According to r²SCAN+rVV10, an O vacancy near the a-HfO$_{2}$/monolayer-WS$_{2}$ interface (d = 4.2 Å from interface 1 into a-HfO$_{2}$, local coordination 3 × Hf) (remark: one site in one model; shallow levels aren't counted; a lower structure may be missing) has a stable net charge for a Fermi energy anywhere between the band edges of the WS$_{2}$ monolayer of 2 e.